When F3 H5 Mg4 in Imm2 is calculated with PBEsol, the polycrystalline longitudinal sound velocity is 7.439 km/s, the transverse sound velocity vt of the polycrystalline aggregate is 4.250 km/s and the Debye temperature from elastic constants is 643.5 K.
When V in Im-3m is calculated with PBEsol, the lattice parameter a is 2.959 Å, the crystallographic density Dx is 6.532 g/cm3, the mean nearest-neighbor separation is 2.562 Å and the average distance d_avg from V to the 8 nearest atoms is 2.562 Å. In the lab, V (Im-3m) shows a = 3.025 Å (bcc) and a density of 6.1 g/cm³ (bcc).